{"compound": "TiTa4Mo", "space_group": "C2/m", "system": "[100] axis strained uniaxially by +1.5%", "method": "r²SCAN", "average volume per atom [Å3/atom]": 17.5}
{"compound": "ordered Al0.2Sc0.4Ga0.4N", "space_group": "R-3m", "method": "GGA-PBEsol", "average volume per atom [Å3/atom]": 9.9}
{"compound": "Ti4PdAg3", "space_group": "P4/mmm", "method": "GGA-PBEsol", "average volume per atom [Å3/atom]": 15.9}
{"compound": "Nb6PtAu", "space_group": "Pm-3", "method": "MS1", "average volume per atom [Å3/atom]": 17.3}
{"compound": "HfWIn4", "space_group": "F-43m", "method": "HSE03", "average volume per atom [Å3/atom]": 20.9}
{"compound": "Nb2W", "space_group": "C2/m", "method": "SevenNet-l3i5 (machine-learned potential)", "average volume per atom [Å3/atom]": 17.6}
{"compound": "ScMnAsO", "space_group": "P4/nmm", "system": "-0.5% biaxial strain in the (001) plane", "method": "r2SCAN+rVV10", "average volume per atom [Å3/atom]": 14.8}
{"compound": "ordered In0.25Al0.75", "space_group": "C2/m", "method": "PET-MAD-S 1.6 (machine-learned potential)", "average volume per atom [Å3/atom]": 18.3}
{"compound": "TiNbZn2", "space_group": "P4/mmm", "system": "-2% uniaxial strain along [100]", "method": "HSE", "average volume per atom [Å3/atom]": 15.5}
{"compound": "ordered NaAl0.5Ga0.5S2", "space_group": "I-42m", "method": "WC", "average volume per atom [Å3/atom]": 19.6}
{"compound": "ordered In0.5Al0.5As0.5Sb0.5", "space_group": "Pmm2", "method": "SevenNet-0 (machine-learned potential)", "average volume per atom [Å3/atom]": 29.6}
{"compound": "Ta2AgCl12", "space_group": "P-1", "method": "HSE06+D3(BJ)", "average volume per atom [Å3/atom]": 25.0}
{"compound": "In4GeS3", "space_group": "I4/mmm", "system": "[100] axis strained uniaxially by +1%", "method": "r²SCAN", "average volume per atom [Å3/atom]": 22.2}
{"compound": "Ga7NP6", "space_group": "R3m", "method": "GGA-PBEsol", "average volume per atom [Å3/atom]": 18.8}
{"compound": "TiNbRu6", "space_group": "P4/mmm", "method": "WC", "average volume per atom [Å3/atom]": 14.1}
{"compound": "ordered Ga0.75Al0.25P0.25As0.75", "space_group": "Amm2", "system": "ε_biax = -0.75% in the (001) plane", "method": "GFN1-xTB (tight binding)", "average volume per atom [Å3/atom]": 22.8}
{"compound": "HfSi5C6", "space_group": "R3", "system": "ε_biax = -3% in the (0001) plane", "method": "r²SCAN", "average volume per atom [Å3/atom]": 10.7}
{"compound": "tin sesquioxide", "space_group": "P21/c", "system": "ε_biax = -1.5% in the (001) plane", "method": "r²SCAN", "average volume per atom [Å3/atom]": 13.8}
{"compound": "ordered CsSnBr1.5ClI0.5", "space_group": "Amm2", "method": "SevenNet-l3i5 (machine-learned potential)", "remark": "doubtful", "average volume per atom [Å3/atom]": 40.1}
{"compound": "Ta3Ru", "space_group": "P4/mmm", "method": "PET-OMat-S (machine-learned potential)", "average volume per atom [Å3/atom]": 17.1}
{"compound": "TiTa2W3", "space_group": "P2/m", "method": "GGA-PBEsol", "average volume per atom [Å3/atom]": 16.2}
{"compound": "Ga2AlBN4", "space_group": "P-42m", "method": "LDA", "average volume per atom [Å3/atom]": 9.3}
{"compound": "ordered Mg0.2Cd0.8S", "space_group": "R3m", "system": "ε_biax = -2.4% in the (11-20) plane", "method": "r²SCAN", "average volume per atom [Å3/atom]": 24.3}
{"compound": "GaB2As3", "space_group": "Imm2", "method": "rVV10", "average volume per atom [Å3/atom]": 17.1}